DFT results

α-GaN, Mg incorporated on the Ga sublattice paired with P incorporated on the N sublattice (Mg_{Ga}–P_{N}), charge 0, spin 1/2, about C3v symmetry, nucleus: Ga with 4 N at 1.91 to 1.96 Å, 3.74 Å from the atom with the most spin, mean of 6 alike | DFT-HSE06 (remark: the isotropic part lacks core polarization) | A_iso(⁶⁹Ga) -7.72 MHz | Ga-69 dipolar hyperfine constant A_dip (A∥ = A_iso + 2A_dip) 0.25 MHz
β-Ga2O3 (space group C2/m), Fe on Ga's site next to Zn on Ga's site, charge -1, spin 5/2, on the Ga site with 4 O at a mean 1.84 Å and the Ga site with 6 O at a mean 2.00 Å, about C1 symmetry, nucleus: Ga with 6 O at 1.89 to 2.09 Å, 3.02 Å from the atom with the most spin | DD-PBE0 on HSE06 geometries (remark: the isotropic part lacks core polarization) | A_iso(⁶⁹Ga) 7.38 MHz | Ga-69 dipolar hyperfine constant A_dip (A∥ = A_iso + 2A_dip) 0.85 MHz
cubic GaAs, Mn incorporated on the Ga sublattice (Mn_{Ga}), charge -1, spin 5/2, about Td symmetry, nucleus: Ga with 4 As at 2.44 to 2.46 Å, 8.03 Å from the atom with the most spin, mean of 12 alike | r²SCAN on HSE06 geometries (remark: the isotropic part lacks core polarization; in a test radical the isotropic part was over 25% off the all-electron value) | A_iso(⁶⁹Ga) 2.25 MHz | Ga-69 dipolar hyperfine constant A_dip (A∥ = A_iso + 2A_dip) 0.10 MHz
zinc-blende GaP (space group F-43m), Si incorporated on the Ga sublattice paired with a missing P atom (Si_{Ga}–v_{P}), charge +1, spin 1/2, about Cs symmetry, nucleus: Ga with 4 P at 2.35 to 2.39 Å, 3.91 Å from the atom with the most spin, mean of 2 alike | DFT-HSE06 (remark: this charge is never the stable one; the isotropic part lacks core polarization) | A_iso(⁶⁹Ga) 80.5 MHz | Ga-69 dipolar hyperfine constant A_dip (A∥ = A_iso + 2A_dip) 7.27 MHz